cadmium zinc telluride (CdZnTe2) in P-4m2, no. 115 was studied in r²SCAN, where its atomic volume equals 32 Å³ per atom.
Within GFN1-xTB (tight binding), 2H-Se2W (ε_biax = -3.6% in the (0001) plane) is found to have a strain energy of 33.22 meV atom⁻¹ and an avg. in-plane stress (+ = tension) of -8.414 GPa.
Within GFN1-xTB (tight binding), indium gallium aluminum nitride (In5GaAl2N8) in Cm, no. 8 (ε_biax = -3.6% in the (001) plane) is found to have a strain energy of 17.71 meV atom⁻¹ and an avg. in-plane stress (+ = tension) of -5.251 GPa.
Within GGA-PBE, O6Si2Ti in C222, no. 21 (remark: doubtful) is found to have a ⟨d_NN⟩ (Ti site, 4-fold coordination) of 1.815 Å.
Within PET-OMat-S (machine-learned potential), strontium niobium zirconium oxide (Sr2NbZrO6) in P4/mmm, no. 123 (at 15 GPa) is found to have an atomic volume of 13 Å³ per atom.
luzonite-type As4Ga3In was studied in PBEsol+D3, where its bulk modulus equals 70 GPa.
A sheet of rhenium molybdenum sulfide (ReMoS4) (+1.6% in-plane uniaxial strain perpendicular to the shortest lattice vector, other dimensions fixed) was studied in GGA-PBEsol, where its electronic DOS in a window of about ±0.2 eV centered on the Fermi energy equals 0.496 states/eV per atom, its strain energy equals 1.820 meV atom⁻¹ and its uniaxial stress (tension positive) equals 1.448 N/m.
Within rVV10, SnGeO4 in P-3m1 (+2% biaxial strain in the (0001) plane, other dimensions held) is found to have a strain energy of 10.70 meV atom⁻¹ and an avg. in-plane stress (+ = tension) of 6.842 GPa.
Within EAM (force field), the Ag-Au-Al compound Ag2AuAl in P3m1, no. 156 (at 2.5 GPa) (remark: doubtful: it relaxed to a cell whose proportions differ from the given one's by over 8%) is found to have an atomic volume of 17 Å³ per atom.
magnesium tin oxide (MgSnO2) in P4mm, no. 99 was studied in PBE+D3(BJ), where its formation enthalpy equals -1.8 eV per atom.
Within GGA-PBE, Ga2O8Sc2Si in C2/m, no. 12 is found to have an atomic volume of 12 Å³ per atom.
Within WC, tantalum vanadium carbide (TaVC2) in P4/mmm, no. 123 (lattice fixed to that of TaNbC2) is found to have an electronic DOS in a window of about ±0.2 eV centered on the Fermi energy of 0.568 states/eV per atom and a mean Fermi velocity ⟨v_F⟩ of 4.737 10⁵ m/s.
Experiment gives InP (F-43m) a longitudinal speed of sound of 5.13 km/s. Experiment gives InP (zincblende, F-43m) a Poisson's ratio of 0.369 (300 K, stress and strain within {111} plane; derived from measured elastic constants, ultrasonic wave velocity), a hardness of 520 kgf/mm² and a transverse speed of sound of 3.1 km/s (300 K). wurtzite InP in P63mc, no. 186 was studied in GGA-PBE, where its single-crystal elastic constant C33 equals 119.9 GPa, its single-crystal elastic constant C44 equals 25.91 GPa, its Poisson's ratio (Hill) equals 0.278, its calculated Vickers hardness (empirical relation) equals 4.685 GPa, its longitudinal acoustic velocity (polycrystalline average) equals 4.692 km s⁻¹ and its S-wave velocity of the polycrystalline material equals 2.603 km s⁻¹.
Within GW (G₀W₀@PBE), indium telluride (In2Te5) in I4/m, no. 87 (remark: doubtful: the k-points may have missed a band edge, or a crossing of bands) is found to have a calculated bandgap of 1.2 eV.
As2SnTe2Ti in Imm2, no. 44 was studied in optB88-vdW, where its atomic volume equals 26 Å³ per atom.
Within PET-OMat-S (machine-learned potential), yttrium gallium nitride (YGa3N4) in P3m1, no. 156 is found to have a formation enthalpy of -0.6 eV per atom.
Within HSE, a sheet of Hf3SSe3Te2 is found to have a calculated bandgap of 0.7 eV.
Within GGA-PBE, lithium lead titanium oxide (Li2PbTiO4) in I-4m2, no. 119 (at 2 GPa) is found to have an atomic volume of 12 Å³ per atom.
A sheet of indium sulfide (InS) was studied in WC, where its electron affinity χ equals 4.4 eV.
CGe2Si2Sn in Imm2, no. 44 (ε_biax = -1.2% in the (010) plane) was studied in PET-OMAD-S (machine-learned potential), where its atomic volume equals 19 Å³ per atom.
Within MACE-MPA-0 (machine-learned potential), alpha-BW (ε_biax = +0.8% in the (001) plane) is found to have a strain energy of 2.776 meV atom⁻¹ and an avg. in-plane stress (+ = tension) of 5.293 GPa.
Within GGA-PBEsol, MgNb2O9PbSr2 in P-3m1, no. 164 (at 20 GPa) is found to have a calculated direct gap E_g,dir of 3.255 eV.
As measured, GaSe (phase not stated) has a formation enthalpy of -161.2 kJ/mol. gamma-GaSe in R3m was studied in r2SCAN+D3(BJ), where its formation enthalpy equals -0.7 eV per atom.
GeO4Sn3 in Cm, no. 8 (at 1.5 GPa) was studied in rev-vdW-DF2, where its largest Ge–ligand distance in the first coordination shell equals 1.955 Å and its relative change in volume ΔV/V_0 equals -5.274 %.